Simulation summary

Formula  Space group  Theory  Reflectance (450 nm) [%]  Reflectance (550 nm) [%]  Reflectance (633 nm) [%]  Reflectance (650 nm) [%]
Ti<sub>3</sub>Mn<sub>2</sub>Pd  P4/mmm, tetragonal  r²SCAN  60  58  55  55